Simulation summary

gaseous Rh(acac)(chd)⁺, doublet, cation of: (acetylacetonato)(1,3-cyclohexadiene)rhodium
functional: ωB97X-D3(BJ)
distance between the central Rh atom and a coordinating O atom: 1.990 angstrom
shortest Rh–C bond length (central atom to ligand): 2.161 angstrom
largest Rh–C separation between centre and ligand: 2.214 angstrom
O–Rh–O angle: 92 deg
O-Rh-chd angle: 134 degrees

7 at.% F-doped silica glass (SiOF) modeled as Si36F8O68, one Cl2 molecule, most stable location in one simulation box, center-to-nearest-atom distance in undisturbed glass: 2.8 Å, shortest contact: Cl···O 2.82 Å
functional: r2SCAN on r2SCAN+rVV10 geometries
remark: not checked against measurements; the glass is a bond-switching model
solution energy (relative to the free gas, negative if bound): -0.02 eV

O/NiAl(110) with 26.0 O atoms nm⁻² adsorbed on the originally clean surface, surface area of 0.92 nm² per cell
functional: r2SCAN+rVV10
remark: a rebuilt layer, which a real surface needn't reach
no. of broken back bonds (whole cell): 100

silicon dangling bond with three oxygen back bonds near the interface between SiO2 and Si(001) (model 2), 2.6 Å into the amorphous SiO2 from interface 1, total charge 0, reaction: Si-H → bare Si + H on a nearby anion
functional: r2SCAN
remark: one path at one site in one model; the products have a lower arrangement; the same calculation in HSE06 missed its lab check
barrier height for the reverse reaction: 0.77 eV
reaction energy, ΔE: 2.82 eV